Simulation summary

With PBEsol, we obtain for a 2D sheet of Hf2TiS5Se an electron affinity of 5.6 eV.

Calculations on a 2D sheet of TiSnS4 with revPBE yield an electron affinity of 6.2 eV.

With r²SCAN, we obtain for a 2D sheet of BiSbSe3 an electron affinity of 4.8 eV.

With PBEsol, we obtain for a sheet of Mo2SeS3 (+1.6% uniaxial strain along a shortest lattice vector) an electron affinity of 4.1 eV.

With PBEsol, we obtain for a sheet of GeAsSe an electron affinity of 3.8 eV.

With PBE, we obtain for a 2D sheet of HfSn2S5Se (-1.2% biaxial strain in its plane) an electron affinity of 5.4 eV.

Calculations on a 2D sheet of CdI2 with PBEsol yield an electron affinity of 3.8 eV.

With BLYP, we obtain for a 2D sheet of Sc2Se2Te (remark: doubtful) an electron affinity of 4.6 eV.

Calculations on a sheet of TiSn2S3Se3 with HSE06 (remark: doubtful) yield an electron affinity of 5.7 eV.

With BLYP, we obtain for a 2D sheet of Zr2SnSe6 an electron affinity of 5.3 eV.

With PBE+rVV10L, we obtain for a 2D sheet of BiSbTe3 (+1.6% biaxial strain in its plane) an electron affinity of 4.5 eV.

Calculations on a 2D sheet of Sn4S3Se (+2.25% biaxial strain in its plane) with HSE06@PBE (remark: doubtful) yield an electron affinity of 3.1 eV.

Calculations on a sheet of Sb4Se3Te3 with PBE yield an electron affinity of 4.8 eV.

With r²SCAN, we obtain for a 2D sheet of WMoO6 (remark: doubtful) an electron affinity of 7.9 eV.

Calculations on a 2D sheet of HfS3 (+2.4% biaxial strain in its plane) with r²SCAN yield an electron affinity of 4.7 eV.

Calculations on a 2D sheet of Pt4SeS7 with HSE06@PBE (remark: doubtful) yield an electron affinity of 4.4 eV.

Calculations on a 2D sheet of InGaS2 (on the lattice of InGaSe2) with revTPSS (remark: doubtful) yield an electron affinity of 5.0 eV.

Calculations on a 2D sheet of W2Se3S (-2% biaxial strain in its plane) with PBE yield an electron affinity of 3.5 eV.

Calculations on a sheet of Ge2Bi3SbTe8 (-3% biaxial strain in its plane) with PBE yield an electron affinity of 3.7 eV.

Calculations on a 2D sheet of In2SeS (-1.2% biaxial strain in its plane) with LDA (remark: doubtful) yield an electron affinity of 4.6 eV.

With r2SCAN+rVV10, we obtain for a 2D sheet of WTe2 (+0.8% uniaxial strain in its plane, at right angles to a shortest lattice vector) an electron affinity of 3.8 eV.

Calculations on a 2D sheet of Pb2SSe with PBEsol yield an electron affinity of 3.0 eV.

With PBEsol, we obtain for a 2D sheet of In5GaTe6 an electron affinity of 3.9 eV.

With PBE, we obtain for a 2D sheet of BiSb3Se2Te4 an electron affinity of 4.5 eV.